formula & case & functional & remark & result \\
\hline
indium gallium oxide (amorphous, 3 In per 1 Ga) & O atom (neighbours Ga at 1.91 Å (which has 4 O), Ga at 2.03 Å (5 O), In at 2.31 Å (6 O), In at 2.34 Å (5 O); 2.53 Å from the defect) at an O vacancy holding one H (charge +1; as H on metal; the missing O was bonded to 3 In and 1 Ga; nearest metals In at 2.0 Å, In at 2.1 Å, Ga at 2.1 Å, In at 2.7 Å and Ga at 3.7 Å) & LAK on r²SCAN geometries & such values missed their lab check; a learned potential made the glass & quadrupole coupling C_Q of ¹⁷O 2.34 MHz; field-gradient asymmetry η 0.65 \\
gallium zinc oxide (amorphous, 5 Ga per 1 Zn) & O atom (bonded to 2 Ga and 1 Zn; 2.75 Å from the defect) at an O vacancy holding two H (charge 0; as two H on metals; the missing O was bonded to 3 Ga; nearest metals Ga at 1.7 Å, Ga at 1.9 Å, Ga at 2.0 Å, Ga at 3.2 Å and Zn at 3.2 Å) & HSE06 on r²SCAN geometries & such values missed their lab check; a learned potential made the glass; includes a lasting rearrangement of the glass & quadrupole coupling C_Q of ¹⁷O -5.62 MHz \\
indium zinc oxide (amorphous, 1 In per 1 Zn) & O atom (bonded to 2 In and 2 Zn; 3.41 Å from the defect) at an O vacancy holding one H (charge +1; as H on metal; the missing O was bonded to 1 In and 2 Zn; nearest metals Zn at 1.7 Å, Zn at 1.9 Å, In at 2.2 Å, Zn at 3.3 Å and Zn at 3.5 Å) & r2SCAN & such values missed their lab check; a learned potential made the glass & quadrupole coupling C_Q of ¹⁷O 2.34 MHz; field-gradient asymmetry η 0.25 \\
gallium zinc oxide (amorphous, 1 Ga per 1 Zn) & O atom (bonded to 3 Ga; 3.52 Å from the defect) at interstitial H (charge -1; as a hydroxyl; nearest metals Zn at 2.6 Å, Ga at 2.6 Å, Zn at 2.7 Å, Zn at 2.8 Å and Ga at 2.9 Å) & HSE06 on r²SCAN geometries & such values missed their lab check; a learned potential made the glass; metals trap two of the electrons & quadrupole coupling C_Q of ¹⁷O 4.92 MHz \\
indium zinc oxide (amorphous, 1 In per 3 Zn) & O atom (of a hydroxyl; neighbours Zn at 1.92 Å (which has 4 O), Zn at 2.13 Å (4 O); H at 0.967 Å; 0.97 Å from the defect) at interstitial H (charge -1; as a hydroxyl; nearest metals Zn at 2.5 Å, Zn at 2.6 Å, Zn at 2.7 Å, Zn at 2.7 Å and In at 2.9 Å) & LAK on r²SCAN geometries & such values missed their lab check; a learned potential made the glass; it may ionize in a larger cell; metals trap two of the electrons, and in HSE06 such forms are almost never as stable as charge +1; includes a lasting rearrangement of the glass & quadrupole coupling C_Q of ¹⁷O -6.75 MHz; field-gradient asymmetry η 0.76 \\
gallium zinc oxide (amorphous, 2 Ga per 1 Zn) & O atom (bonded to 2 Ga and 2 Zn; to 2 Ga and 1 Zn without the defect; 2.60 Å from the defect) at an O vacancy holding one H (charge -1; as H on metal; the missing O was bonded to 2 Ga and 1 Zn; nearest metals Ga at 1.4 Å, Zn at 1.8 Å, Ga at 2.2 Å, Ga at 3.1 Å and Ga at 3.2 Å) & HSE06 on r²SCAN geometries & such values missed their lab check; a learned potential made the glass; metals trap two of the electrons & quadrupole coupling C_Q of ¹⁷O 3.47 MHz \\
amorphous In-Ga-Zn oxide (In:Ga:Zn = 2:1:1) & O atom (bonded to 1 In and 2 Ga; 2.72 Å from the defect) at an O vacancy with one H 3.4 Å away (charge -1; as H on metal; the missing O was bonded to 3 In and 1 Zn; the metals nearest to the vacant site are Ga at 1.6 Å, In at 1.7 Å, In at 2.4 Å, Zn at 3.0 Å and In at 3.6 Å) & r2SCAN & such values missed their lab check; a learned potential made the glass; metals trap two of the electrons, and in HSE06 such forms are almost never as stable as charge +1 & quadrupole coupling C_Q of ¹⁷O 4.72 MHz; field-gradient asymmetry η 0.57 \\
amorphous In-Ga-Zn oxide (In:Ga:Zn = 2:3:1) & O atom (neighbours Ga at 1.91 Å (which has 3 O), Ga at 1.99 Å (5 O), Zn at 2.02 Å (4 O), In at 2.29 Å (5 O); 2.67 Å from the defect) at an O vacancy holding one H (charge -1; as H on metal; the missing O was bonded to 2 In, 1 Ga and 1 Zn; nearest metals In at 2.1 Å, Zn at 2.1 Å, Ga at 2.3 Å, In at 2.9 Å and Ga at 3.4 Å) & HSE06 on r²SCAN geometries & such values missed their lab check; a learned potential made the glass; it may ionize in a larger cell; metals trap two of the electrons, and in HSE06 such forms are almost never as stable as charge +1 & quadrupole coupling C_Q of ¹⁷O -3.29 MHz; field-gradient asymmetry η 0.56 \\
InGaZnO4 (amorphous, low density, 4.75 g/cm³) & O atom (bonded to 2 In and 1 Ga; 3.39 Å from the defect) at an O vacancy (charge 0; the missing O was bonded to 2 In and 1 Ga; nearest metals Ga at 1.4 Å, In at 2.0 Å, In at 2.0 Å, Ga at 3.1 Å and Zn at 3.1 Å) & r2SCAN & such values missed their lab check; a learned potential made the glass & quadrupole coupling C_Q of ¹⁷O 4.40 MHz; field-gradient asymmetry η 0.88 \\
amorphous In-Ga-Zn-O (In:Ga:Zn = 1:1:2) & O atom (bonded to 1 Ga and 3 Zn; 2.92 Å from the defect) at an O vacancy holding one H (charge +1; as H on metal; the missing O was bonded to 2 Ga and 1 Zn; nearest metals Ga at 1.8 Å, Zn at 2.2 Å, Ga at 2.9 Å, Zn at 3.1 Å and Zn at 3.2 Å) & HSE06 on r²SCAN geometries & such values missed their lab check; a learned potential made the glass; includes a lasting rearrangement of the glass; the sign means little, as η is near 1 & quadrupole coupling C_Q of ¹⁷O 2.60 MHz \\
indium gallium oxide (amorphous, 1 In per 5 Ga) & O atom (bonded to 1 In and 2 Ga; 1.86 Å from the defect) at interstitial H (charge +1; as a hydroxyl; nearest metals Ga at 2.4 Å, Ga at 2.6 Å, Ga at 2.7 Å, In at 2.8 Å and In at 2.9 Å) & LAK on r²SCAN geometries & such values missed their lab check; a learned potential made the glass & quadrupole coupling C_Q of ¹⁷O -4.53 MHz \\
amorphous In-Ga oxide (In:Ga = 1:2) & O atom (bonded to 2 In and 2 Ga at 1.88 to 2.31 Å), defect-free, quenched sample 3 & r²SCAN with semicore states & such values missed their lab check; a learned potential made the glass & quadrupole coupling C_Q of ¹⁷O 2.90 MHz \\
amorphous In-Ga-Zn oxide (In:Ga:Zn = 4:1:1) & O atom (bonded to 3 In and 1 Ga; 3.70 Å from the defect) at interstitial H (charge +1; as a hydroxyl; nearest metals In at 2.4 Å, In at 2.6 Å, In at 2.7 Å, Ga at 2.8 Å and Ga at 2.8 Å) & LAK on r²SCAN geometries & such values missed their lab check; a learned potential made the glass; includes a lasting rearrangement of the glass & quadrupole coupling C_Q of ¹⁷O 2.75 MHz \\
gallium zinc oxide (amorphous, 1 Ga per 5 Zn) & O atom (bonded to 2 Ga and 1 Zn; 3.10 Å from the defect) at interstitial H (charge -1; as H on metal; nearest metals Zn at 1.6 Å, Zn at 1.8 Å, Zn at 3.1 Å, Zn at 3.2 Å and Ga at 3.3 Å) & LAK on r²SCAN geometries & such values missed their lab check; a learned potential made the glass; usually not the lowest form at this charge & quadrupole coupling C_Q of ¹⁷O 3.35 MHz \\
amorphous In-Ga-Zn oxide (In:Ga:Zn = 1:4:1) & O atom (bonded to 1 In and 2 Ga at 1.82 to 2.21 Å), defect-free, quenched sample 8 & LAK on r²SCAN geometries & such values missed their lab check; a learned potential made the glass & quadrupole coupling C_Q of ¹⁷O 4.62 MHz \\
amorphous In-Ga-Zn-O (In:Ga:Zn = 1:3:6) & O atom (bonded to 2 Ga and 1 Zn; 2.79 Å from the defect) at an O vacancy holding one H (charge -1; as H on metal; the missing O was bonded to 1 Ga and 3 Zn; nearest metals Zn at 1.9 Å, Zn at 2.0 Å, Ga at 2.1 Å, Zn at 2.7 Å and Ga at 2.8 Å) & HSE06 on r²SCAN geometries & such values missed their lab check; a learned potential made the glass; metals trap two of the electrons, and in HSE06 such forms are almost never as stable as charge +1 & quadrupole coupling C_Q of ¹⁷O 5.14 MHz \\
indium zinc oxide (amorphous, 2 In per 1 Zn) & O atom (bonded to 4 In; 2.81 Å from the defect) at an O vacancy holding one H (charge +1; as H on metal; the missing O was bonded to 3 In and 1 Zn; nearest metals In at 1.9 Å, In at 2.3 Å, In at 2.3 Å, Zn at 2.7 Å and In at 3.3 Å) & LAK on r²SCAN geometries & such values missed their lab check; a learned potential made the glass; the sign means little, as η is near 1 & quadrupole coupling C_Q of ¹⁷O -0.77 MHz \\
indium zinc oxide (amorphous, 5 In per 1 Zn) & O atom (bonded to 3 In and 1 Zn; 3.70 Å from the defect) at an O vacancy (charge +2; the missing O was bonded to 2 In and 1 Zn; nearest metals Zn at 2.1 Å, In at 2.5 Å, In at 2.5 Å, Zn at 2.6 Å and In at 3.4 Å) & HSE06 on r²SCAN geometries & such values missed their lab check; a learned potential made the glass & quadrupole coupling C_Q of ¹⁷O 3.05 MHz \\
amorphous In2O3 & O atom (bonded to 3 In at 2.11 Å), sample 6, generated by quenching, no defect introduced & LAK on r²SCAN geometries & such values missed their lab check; a learned potential made the glass & quadrupole coupling C_Q of ¹⁷O 5.52 MHz \\
amorphous Ga2O3 & O atom (bonded to 3 Ga; 3.65 Å from the defect) at an O vacancy holding two H (charge 0; as two H on metals; the missing O was bonded to 3 Ga; nearest metals Ga at 1.6 Å, Ga at 2.0 Å, Ga at 2.1 Å, Ga at 3.0 Å and Ga at 3.6 Å) & HSE06 on r²SCAN geometries & such values missed their lab check; a learned potential made the glass & quadrupole coupling C_Q of ¹⁷O 5.38 MHz \\
indium gallium oxide (amorphous, 2 In per 1 Ga) & O atom (of a hydroxyl; neighbours Ga at 1.86 Å (which has 5 O), Ga at 1.96 Å (6 O); H at 1.014 Å; 1.01 Å from the defect) at an O vacancy holding two H (charge +2; as one H on metal and a hydroxyl; the missing O was bonded to 1 In and 2 Ga; nearest metals Ga at 1.8 Å, Ga at 2.0 Å, In at 2.6 Å, In at 3.3 Å and In at 3.3 Å) & LAK on r²SCAN geometries & such values missed their lab check; a learned potential made the glass; includes a lasting rearrangement of the glass & quadrupole coupling C_Q of ¹⁷O 5.38 MHz; field-gradient asymmetry η 0.66 \\
amorphous In-Zn oxide (In:Zn = 1:5) & O atom (bonded to 4 Zn; 2.79 Å from the defect) at two interstitial H from a split H2 (charge 0; as one H on metal and a hydroxyl; the metals nearest to either H are Zn at 1.6 Å, Zn at 2.4 Å, Zn at 2.5 Å, In at 2.6 Å and In at 2.7 Å) & HSE06 on r²SCAN geometries & such values missed their lab check; a learned potential made the glass; includes a lasting rearrangement of the glass & quadrupole coupling C_Q of ¹⁷O -0.78 MHz \\
indium zinc oxide (amorphous, 1 In per 2 Zn) & O atom (bonded to 2 In and 1 Zn at 1.91 to 2.10 Å), sample 5, generated by quenching, no defect introduced & LAK on r²SCAN geometries & such values missed their lab check; a learned potential made the glass & quadrupole coupling C_Q of ¹⁷O 4.44 MHz \\
amorphous In-Ga-Zn-O (In:Ga:Zn = 1:2:1) & O atom (bonded to 1 In, 1 Ga and 1 Zn; 2.82 Å from the defect) at an O vacancy (charge 0; the missing O was bonded to 1 In, 1 Ga and 1 Zn; nearest metals In at 1.3 Å, Ga at 1.7 Å, Zn at 3.2 Å, In at 3.4 Å and Zn at 3.5 Å) & HSE06 on r²SCAN geometries & such values missed their lab check; a learned potential made the glass; includes a lasting rearrangement of the glass & quadrupole coupling C_Q of ¹⁷O 5.98 MHz \\
amorphous In-Ga-Zn-O (In:Ga:Zn = 2:1:3) & O atom (bonded to 1 Ga and 3 Zn; 3.02 Å from the defect) at interstitial H (charge +1; as a hydroxyl; nearest metals Zn at 2.6 Å, Ga at 2.8 Å, In at 2.8 Å, In at 2.8 Å and Ga at 2.9 Å) & HSE06 on r²SCAN geometries & such values missed their lab check; a learned potential made the glass; includes a lasting rearrangement of the glass & quadrupole coupling C_Q of ¹⁷O -1.90 MHz \\
indium gallium oxide (amorphous, 1 In per 1 Ga) & O atom (bonded to 3 In and 1 Ga; 3.32 Å from the defect) at an O vacancy holding two H (charge +2; as one H on metal and a hydroxyl; the missing O was bonded to 2 In and 2 Ga; nearest metals Ga at 2.0 Å, In at 2.3 Å, Ga at 2.3 Å, In at 3.0 Å and In at 3.3 Å) & HSE06 on r²SCAN geometries & such values missed their lab check; a learned potential made the glass & quadrupole coupling C_Q of ¹⁷O 4.42 MHz \\
amorphous In-Ga-Zn-O (In:Ga:Zn = 3:2:1) & O atom (bonded to 3 In and 1 Ga at 1.91 to 2.30 Å), sample 8, generated by quenching, no defect introduced & LAK on r²SCAN geometries & such values missed their lab check; a learned potential made the glass & quadrupole coupling C_Q of ¹⁷O -1.59 MHz \\
gallium zinc oxide (amorphous, 1 Ga per 2 Zn) & O atom (bonded to 1 Ga and 2 Zn; to 1 Ga and 3 Zn without the defect; 3.29 Å from the defect) at an O vacancy holding one H (charge +1; as H on metal; the missing O was bonded to 3 Ga; nearest metals Ga at 1.8 Å, Ga at 1.9 Å, Ga at 2.5 Å, Zn at 3.4 Å and Zn at 3.6 Å) & LAK on r²SCAN geometries & such values missed their lab check; a learned potential made the glass; includes a lasting rearrangement of the glass & quadrupole coupling C_Q of ¹⁷O 5.26 MHz \\